First-principles data

At the r2SCAN level, InLi$_{2}$S$_{4}$Y in P2/m, no. 10 shows a cell volume per atom of 19.6 A^3/atom.